First-principles data

Q: What does DFT (LDA) give for hexagonal Mg2O5Sc2 (P63/mmc)?
A: The theoretical band gap is 2.8 eV.

Task: estimate the HSE06+D3 result for triclinic C4H6N2S4 (P-1) (at 1 GPa).
Answer: theoretical band gap 1.8 eV

Q: What does DFT-PBEsol give for trigonal Ag3Cu4Sn3 (P3m1) (under biaxial strain of -1.5% in the (0001) plane)?
A: The theoretical band gap is 0.0 eV.

Task: estimate the DFT-PBEsol result for monoclinic Al7Co2NiRu4 (C2/m).
Answer: theoretical band gap 0.0 eV